We ran HSE06 band edges on the r²SCAN+rVV10 line-up on a shorted thin-film capacitor of wurtzite-structured Ga$_{0.67}$Sc$_{0.33}$N(0001) with Rh-terminated RhAl(001) as top and bottom electrodes (8 cation planes thick, ordered alloy with zigzag chains of the rarer cation, CsCl-type RhAl strained to fit the film, abrupt single-domain model) (remark: this method missed its lab check) and found that its electron injection barrier at the electrode from which the polarization points away is 2.58 eV, its conduction-band offset from the electrode Fermi level (P toward the interface) is 2.08 eV, its hole injection barrier at the electrode from which the polarization points away is 1.72 eV and its hole barrier height for polarization directed toward the interface is 2.22 eV.

When Ru on Ge's site in rutile GeO2 (P42/mnm) (charge +1, spin 3/2, about D2h symmetry, nucleus: O with 2 Ge at 1.90 to 1.95 Å and 1 Ru at 1.91 Å, 1.91 Å from the atom with the most spin, mean of 4 alike) is calculated with HSE, the smallest-magnitude principal value of the ¹⁷O hyperfine tensor is -0.20 MHz, the ¹⁷O A-tensor eigenvalue of intermediate magnitude is 5.32 MHz, the largest-magnitude principal value of the ¹⁷O hyperfine tensor is -16.4 MHz and the core-polarization contribution to the ¹⁷O isotropic hyperfine coupling constant is 6.04 MHz.

We ran r²SCAN on a regular Hf atom (as a self-trapping site) near the interface of HfO2/SiO2 on Si(110) (0.5 Å into the amorphous SiO2 from interface 3, the second interface of SiO2 with HfO2, at a site bonded to 5 O) (remark: one site in one model; shallow levels aren't counted) and found that its charge state of lowest formation energy over the whole Si band gap is 0.00 e.

When Ge on Hf's site in HfSiO4 (I41/amd) (net spin 0 μB at charge 0 and 1 μB at charge -1) is calculated with HISS (remark: one charge is never the lowest (negative U); this method missed its lab check), the (-/0) thermodynamic transition level above the valence band edge is 4.75 eV and the (-/0) thermodynamic transition level below the conduction band edge is 3.46 eV.

When a Ga atom (bonded to 4 O; 3.69 Å from the defect) at an O vacancy (charge +2; the missing O was bonded to 1 Ga and 2 Zn; nearest metals Zn at 2.5 Å, Zn at 2.5 Å, Ga at 2.8 Å, Ga at 3.1 Å and Ga at 3.4 Å) in a-GaZnO (Ga:Zn = 1:1) is calculated with r²SCAN (remark: such values missed their lab check; a learned potential made the glass; includes a lasting rearrangement of the glass), the ⁷¹Ga quadrupole coupling constant (C_Q) is -11.2 MHz and the η$_{Q}$ is 0.33.

When an O atom (bonded to 1 Ga and 3 Zn; 3.36 Å from the defect) at an O vacancy (charge +2; the missing O was bonded to 4 Zn; nearest metals Zn at 2.4 Å, Zn at 2.8 Å, Zn at 3.0 Å, Zn at 3.1 Å and Ga at 3.6 Å) in amorphous In-Ga-Zn oxide (In:Ga:Zn = 1:3:6) is calculated with HSE06 on r²SCAN geometries (remark: such values missed their lab check; a learned potential made the glass; includes a lasting rearrangement of the glass), the ¹⁷O quadrupolar coupling constant C_Q is 3.04 MHz.

We ran LAK with a full core hole on r²SCAN geometries on an O atom (neighbours Zn at 1.96 Å (which has 4 O), In at 2.15 Å (5 O), In at 2.15 Å (4 O), Zn at 2.21 Å (5 O); 2.2 Å from the defect) at an O vacancy (charge +2; the missing O was bonded to 1 In and 3 Zn; nearest metals Zn at 2.0 Å, Zn at 2.1 Å, Zn at 2.5 Å, In at 2.8 Å and In at 2.9 Å) in a-InZnO (In:Zn = 1:2) (1 eV broadening, energy scale calibrated to ZnO's measured peak) (remark: such values missed their lab check; a learned potential made the glass; includes a lasting rearrangement of the glass) and found that its rising-edge energy at 0.25 Mb in the O K-edge absorption spectrum is 531.34 eV, its centroid energy of the O K-edge absorption spectrum between 528 and 548 eV is 538.33 eV, its energy position of peak 1 of 4 in the O K-edge X-ray absorption near-edge structure is 532.8 eV, its energy of the 2nd of 4 peaks in the O K-edge XANES is 534.8 eV, its position of the 3rd of 4 oxygen K-edge X-ray absorption peaks is 537.0 eV and its 4th peak energy in O K-XANES (of 4 peaks) is 545.3 eV.

When a Co atom (bonded to 4 C and Co, and to 2 Al of the surface) of intact adsorbed dicobalt hexacarbonyl tert-butylacetylene on bare RuAl(110) (coverage 1.00 per nm²) is calculated with PBEsol ΔSCF on r²SCAN+rVV10 geometries (remark: not checked against measurements; partly dissociated, with a bond stretched by over 18%; at best metastable, as a reacted form is lower; less sure for a transition metal in a compound), the core-level Co 2p3/2 binding-energy shift (relative to Co bonded to 5 C and Co in gaseous CCTBA, after adding the adsorbate-free surface's work function) is -3.15 eV.